formula	space group	case	lab value	functional	remark	result
Li2SiF6	P321, no. 150	using the Li2GeF6 cell parameters	-	PBEsol	-	calculated smallest direct gap 7.977 eV
Au2CaGeS2Se2	P21212, no. 18	-	-	PBEsol	-	formation energy -0.61 eV/atom
V3MoC4	I4/mmm	-	-	LDA	doubtful: it includes the strain energy of another functional's geometry	energy relative to the P4/mmm order -7.447 meV/atom
Ni5IrGe3	Amm2	-	-	HSE06	-	density of states within about 0.2 eV of the Fermi level 0.195 states/eV per atom
Ga2BNAs2	P3m1, no. 156	-	-	vdW-DF2	-	formation energy 0.06 eV/atom
W-Ru-Cu-Ni compound W2Ru2Cu3Ni	Cm, no. 8	-	-	PBEsol	-	longitudinal speed of sound in a polycrystal 5.204 km/s; transverse speed of sound in a polycrystal 2.386 km/s; elastic Debye temperature 341.8 K
HfW2O8	P-3m1	-	-	r2SCAN+D3(BJ)	-	volume 15.8 Å³/atom
Ir-Pt-Al compound Ir2PtAl3	P4/mmm, no. 123	-	-	LDA	-	formation energy -0.98 eV/atom
ε-W2C	-	-	W2C (hexagonal): band gap = 0 eV (a metal, no gap)	mBEEF	-	calculated band gap 0.00 eV
ordered W0.5Mo0.5IrNi2	Amm2, no. 38	-	-	r2SCAN	-	volume 12.7 Å³/atom
ordered VZrSe3.5Te0.5	Pm, no. 6	using the Hf2Zr2Se7Te cell parameters	-	vdW-DF2	-	density of states within about 0.4 eV of the Fermi level 0.613 states/eV per atom; spin polarisation near the Fermi level 72.47 %; largest spin moment on one atom 1.343 μB
FeSb2O6	P-31m, no. 162	P-31m-ordered, unlike-pair fraction 67%	-	r2SCAN	-	volume 11.7 Å³/atom